Calculated properties

CH2C(N)CHO adsorbed on Cu(111) by RPBE//rev-vdW-DF2 (remark: the same calculation in rev-vdW-DF2 missed its lab check) => formation energy relative to CH₄(g), NH₃(g), H₂O(g) and H₂(g) 6.50 eV
amorphous Ga-Zn-O with Ga:Zn = 1:1, Zn atom (neighbours O at 1.94, 1.95, 2.05, 2.28 and 2.28 Å; nearest metal Zn at 2.76 Å; 4.37 Å from the defect) at an O vacancy (charge +1; the missing O was bonded to 2 Ga and 1 Zn; nearest metals Ga at 1.6 Å, Zn at 2.6 Å, Ga at 2.7 Å, Ga at 3.1 Å and Zn at 3.2 Å) by DFT-r2SCAN (remark: a learned potential made the glass; this form is never the stable one in HSE06) => local s spin magnetization inside the PAW sphere 0.003 electrons, p-projected spin density integrated over the atomic PAW sphere 0.002 electrons, d spin density integrated over the atom's PAW sphere 0.001 electrons
baddeleyite-type HfO2, Tc on Hf's site, net spin 2 μB at charge +1 and 3 μB at charge 0 by DFT-HSE06 (remark: the host also self-traps holes; such values missed their lab check) => luminescence band width at 0 K for capture of a hole by the defect with charge 0 0.47 eV
WOCl₃ + CH₃Cl abstraction channel of the gas-phase WOCl₄ + CH₃ reaction by ωB97X-D3(BJ) => entropy of activation at 298 K and 1 bar (doublet pathway, from separated reactants) -119.6 J/(mol K), ZPVE term in the enthalpy barrier for the doublet channel with respect to infinitely separated reactants 8.8 kJ/mol
bare (100) face of TiN, reaction Mo(PhEt)2 → C16H19Mo* + H* (by C-H scission, on the surface's metal atoms; Mo(PhEt)2 = bis(ethylbenzene)molybdenum) at a full inhibitor layer of bis(dimethylamino)dimethylsilane (bound by SiMe2(NMe2)2 → SiC4H12N* + C2H6N*; 1.1 per nm²), less one molecule per cell,, simulation cell cross-section 1.78 nm² by optB88-vdW//r²SCAN+rVV10 (remark: not checked against measurements; a structure isn't fully relaxed) => energy of the adsorbed products relative to the separated reactants -2.51 eV
Zn interstitial in a-CaMgSi₂O₆, q = +1, average of the lowest-energy sites of the cells by DFT-r2SCAN (remark: this method missed its lab check; a learned potential made the glass) => nearest-neighbor distance of Zn 2.03 Å
HfO₂ in the polar orthorhombic Pca2_1 structure with Y replacing 6.25% and Gd replacing 6.25% of the cations, charge-balanced by vacancies on 3.12% of the O sites, unstressed, disorder represented by a single Hf₂₈Y₂Gd₂O₆₂ quasirandom cell by DFT-PBEsol (remark: not checked against measurements) => Hill average of the bulk modulus, KH 204 GPa, shear modulus G (VRH) 89 GPa
HfZrO₄ (HZO) (P1̄), zirconium-site yttrium (Y_Zr), ordered alloy by r²SCAN with HSE06 band edges + a polaron self-interaction correction (remark: a charge may not be stable; less sure for a partly filled d or f shell; the host's gap may be too narrow; the carriers probably lie mostly on the host's atoms; this method missed its lab check) => trap level Et − Ev (+/0) 0.65 eV, trap depth Ec − Et (+/0) 4.73 eV, trap level Et − Ev (0/−) 0.79 eV, trap depth Ec − Et (0/−) 4.59 eV
a-InGaZnO₄ model prepared by cooling at 270 K/ps, O atom (neighbours Ga at 1.84 Å (which has 4 O), Ga at 1.91 Å (4 O), Ga at 1.96 Å (4 O)), defect-free, melt-quenched sample 3, broadened by 1 eV, energy scale aligned to the experimental peak of ZnO by r²SCAN with half a core hole (remark: not checked against measurements; a learned potential made the glass) => X-ray absorption cross section at the single peak of the oxygen K edge 1.48 Mb
the second intermediate in the aqueous cleavage of the Si-O bond of Si(OSiH3)(OH)F-OSiH3 (a cluster model of SiO2) by water, 3 further explicit waters, in pure water, associative path; at this point: adduct by ωB97M-V/SMD//B3LYP-D4 => Wiberg bond order (WBO) of the silicon–oxygen bond to the leaving group 0.42, central Si atomic charge (IAO) 1.92 e, leaving O atom charge (IAO) -0.87 e
polar orthorhombic (Pca21) HfO2 with Ba on 3.12% of the cation sites and compensating vacancies on 1.56% of the O sites, (001) film at +3% biaxial strain, one quasi-random Hf31BaO63 cell, lowest unconstrained path found for polarization reversal in 32 formula units by r²SCAN+rVV10 => volume per cation at the transition state 34.83 Å^3, calculated E_gap (at the transition state) 4.14 eV
ScNiSn (P6̄2m), after r2SCAN structural relaxation by r²SCAN + SOC => ballistic conductance per unit area across the (0001) plane 0.524 ×10¹⁵ S/m², ballistic conductance per unit area across the (101̄0) plane 0.0913 ×10¹⁵ S/m², ballistic conductance per unit area across the (112̄0) plane 0.0885 ×10¹⁵ S/m², ballistic conductance per unit area across the (101̄1) plane 0.456 ×10¹⁵ S/m²
ZnO (P63mc) with Ta on 2.08% of the Zn sites (8.8×10²⁰ cm⁻³), periodic array of neutral dopants, at the undoped r2SCAN lattice, site symmetry 3m by DFT-r2SCAN (remark: not checked against measurements) => interatomic distance from Ta averaged over its first nearest neighbors (1NN) 1.928 Å, shortest Ta nearest-neighbor distance 1.887 Å, largest distance from Ta to a nearest neighbor 2.018 Å, Ta off-centering distance 0.07 Å, mean undoped-host bond length at the substitution site 1.973 Å, mean lattice strain Δa/a on cell relaxation 0.474 %
Si₂CN₄ (silicon carbodiimide nitride) (Aea2), carbon-site arsenic (As_C) by DFT-HSE06 (remark: a lower state may be missing; this method missed its lab check on levels) => emission bandwidth at 300 K for electron capture by a center of charge 0 0.65 eV
Si-O bond breaking by F⁻(aq) in SiO₂ modeled as a Si(OH)₂F-OSi(OH)₃ cluster, 1 M etchant, 3 more waters treated explicitly, associative channel by PBE0-D3(BJ)/SMD//B3LYP-D4 (remark: this method missed its lab check) => Gibbs energy change ΔG for forming the prereaction complex from the separated reactants at 25 °C -16.9 kJ/mol, ΔG_TS1 relative to the sum of the isolated reactants (Si–F bond making, T = 25 °C) 13.1 kJ/mol, relative Gibbs energy of the intermediate adduct (25 °C, separated reactants taken as zero) -9.3 kJ/mol, relative free energy of TS2 at 25 °C (Si-O cleavage, separated reactants taken as zero) 51.1 kJ/mol, free energy of the product complex with respect to the isolated reactants at 25 °C 1.0 kJ/mol
gas-phase reaction MoHCl3(NCMe)2 → MoCl2(NCMe)2 + HCl, NCMe: acetonitrile by CCSD(T)//PBE0-D3(BJ) (remark: not checked against measurements) => reaction enthalpy change, ΔH_rxn (298 K) 87.7 kJ/mol
Hf₀.₅Zr₀.₅O₂:Ca (Pca2₁, 3.12% cation-site substitution, 1.56% of O sites vacant for charge balance), ε = -3% (biaxial), (001) film, Zr₁₆Hf₁₅CaO₆₃ SQS supercell, uniform P reversal along the tetragonal-mediated path by r²SCAN+rVV10 => volume per cation at the transition state 32.28 Å^3, calculated E_gap (at the transition state) 4.32 eV
one Au atom on a free-standing octahedral (1T) ZrS₂ monolayer missing one S atom from its upper face by RPBE on r²SCAN+rVV10 geometries (remark: not checked against measurements) => penetration barrier from above, relative to the landing site 2.91 eV, penetration barrier from below, relative to the landing site 0.60 eV
anosovite-type tantalum(V) nitride, molybdenum in an interstitial position (Moᵢ), using elemental reference phases for the atomic chemical potentials by DFT-HSE06 (remark: a lower state may be missing; a hybrid suits this metal reservoir poorly; not checked against measurements) => formation energy with the Fermi level at midgap -0.59 eV, favored charge state for the Fermi level at the gap center 4 e, defect formation energy of the +5 charge state for EF at the valence band edge -5.87 eV, defect formation energy of the +4 charge state for EF at the valence band edge -5.13 eV, defect formation energy of the +2 charge state for EF at the valence band edge -2.23 eV, defect formation energy of the +1 charge state for EF at the valence band edge -0.39 eV
GaAs (F-43m), ordered alloy with Be on 1 of 8 Ga sites, neutral Ga7BeAs8 cell of symmetry F-43m, in shear on (111) along [11-2], other stresses relaxed by DFT-r2SCAN => energy increase ΔE relative to the unsheared crystal at 42% shear strain 272.6 meV atom⁻¹, energy increase ΔE relative to the unsheared crystal at 45.5% shear strain 306.2 meV atom⁻¹
bilayer of H-MoSTe (Te-Mo-S from the bottom) on WSe2 sliding from AbA BcB to AbA CaC stacking, stacking notation starts at the bottom, capitals mark anions, common in-plane lattice imposed on the layers by HSE06-D3(BJ) on r²SCAN+rVV10 geometries (remark: not checked against measurements) => change in the electrostatic potential jump, upper minus lower vacuum 65.0 mV, 2D ferroelectric polarization (half the magnitude of the out-of-plane dipole change per area on switching) 0.288 pC/m
CuAu-ordered GaAlAs2 (P-4m2), interstitial Li, an ordered alloy by r²SCAN with HSE06 band edges + a hydrogenic model with r²SCAN's band mass (remark: a lower state may be missing) => trap level Et − Ev (+/0) 1.83 eV, trap depth Ec − Et (+/0) 0.02 eV
TiAl₃ (titanium trialuminide) (I4/mmm), vacancy-mediated migration of silver, occupying the Al lattice site, associated with a missing Al atom by PBEsol on r²SCAN geometries (remark: not checked against measurements; activation energies built on it missed their lab check) => activation energy for migration within the (001) plane 1.18 eV, upper bound on the 3D migration barrier 1.82 eV, highest saddle-point energy for solute jumps, relative to the most stable solute–vacancy pair 1.18 eV
W_Si in NiSi(111) (Ni/Si-terminated, site depth 0.3 Å), axis convention b < a < c, W relaxes away from the substitutional site by rev-vdW-DF2 => vertical position of W above the clean surface's outermost atoms -0.31 Å, W off-centering distance 0.87 Å, minimum W–Ni interatomic distance 2.37 Å, minimum W–Si interatomic distance 2.57 Å, W Bader charge 0.54 e, maximal displacement magnitude among host atoms 0.40 Å
diamond cubic silicon (Fd3̄m), substitutional cobalt (Co_Si), q = +1, n_def = 1 × 10²⁰ cm⁻³, no scattering by free carriers by HSE06 (partly with r²SCAN force constants) + T-matrix and Boltzmann transport (remark: the same calculation in r2SCAN missed its lab check on dopants that give free carriers; from a small supercell, whose images affect the defect strongly) => κ_lat at 300 K with the defects modeled as pure mass disorder 127 W m⁻¹ K⁻¹, lattice thermal conductivity at 300 K with defect scattering from force-constant changes only 114 W m⁻¹ K⁻¹
decomposition SiHCl* → SiCl* + H* over Si-terminated IrSi(011), indexed with b < a < c by RPBE//rev-vdW-DF2 (remark: the saddle has no imaginary mode on a rigid slab) => activation barrier relative to the adsorbed reactant 0.29 eV
gaseous Fe(acac), name: (acetylacetonato)iron by ωB97M-V//ωB97X-D3(BJ) (remark: a ground state's spin is unsure; not a one-electron transition, so may not be a spectrum's first strong band) => ΔE_relax (anion, neutral geometry → anion geometry) -0.12 eV
amorphous In-Ga-Zn-O (In:Ga:Zn = 4:2:3), O atom (bonded to 1 In, 1 Ga and 2 Zn; 3.16 Å from the defect) at an O vacancy (charge 0; the missing O was bonded to 1 In, 1 Ga and 2 Zn; nearest metals Ga at 1.7 Å, Zn at 1.9 Å, Zn at 2.0 Å, In at 2.9 Å and Ga at 3.2 Å) by HSE06 on r²SCAN geometries (remark: such values missed their lab check; a learned potential made the glass) => electric quadrupole coupling constant C_Q of the O-17 nucleus 4.18 MHz
SiO₂-covered Ge(001), model's 2 Ge atoms bonded to three Ge and one O in the Ge in a stack by PBEsol on HSE06 geometries (remark: atoms' shifts narrowly missed their lab check; one small model of the interface) => mean initial-state Ge 2p binding energy shift relative to the average in the Ge interior 0.02 eV, lowest value of the initial-state Ge 2p core-level shift (CLS) with the mean line inside the Ge taken as zero 0.02 eV, Ge 2p ΔBE_max (initial state, vs. Ge-interior mean) 0.03 eV
interstitial B at the coincidence interface of Al-terminated θ-CuAl2(001) with O-terminated α-quartz SiO2(0001), lowest-energy site, one solute atom per 1.08 nm², 3:5 surface unit cell match, twist angle 15°, SiO₂ strain 3.5% and -0.4% by DFT-r2SCAN (remark: an idealized interface, with no sites tried inside the SiO2; the partner has distorted) => nearest Al neighbor distance of the B solute 2.10 Å, nearest Cu neighbor distance of the B solute 2.27 Å, V_Voronoi of the B solute 10.7 Å^3
H-terminated Si(001)-(2×1) except at the reaction site, reaction SiH2(g) → SiH2* (addition to dangling bonds; the Si atom bridges the two sites) at the two atoms of one dimer (bare Ge and bare Ge), periodic surface cell, 2.36 nm² by ωB97M-V//r²SCAN+rVV10 (remark: not checked against measurements; a structure isn't fully relaxed) => E_rxn at the most stable site found (product vs. separated reactants) -3.12 eV
an N dangling bond (backed by two Si) near the interface of nitrided SiO2 on Si(110), 0.3 Å into the amorphous SiO2 from interface 2, total charge 0, reaction: N• + H2 → N-H + H by r²SCAN + harmonic transition-state theory (remark: one path at one site in one model; the released atom ends up bonded, not free; only H's modes are counted; no tunnelling; not checked against measurements) => forward kinetic isotope effect, kH/kD, at 125 °C 3.9, forward kinetic isotope effect, kH/kD, at 400 °C 2.6, reverse-rate isotope ratio, H over D, at T = 125 °C 7.0, reverse-rate isotope ratio, H over D, at T = 400 °C 3.1